Calculated properties

Compound  Case  Functional  Remark  γ_surf [J m-2]
WC-type NbN  (11-20) surface plane, 8.8 Å thick layer  LDA  doubtful: it includes the strain energy of another functional's geometry  3.40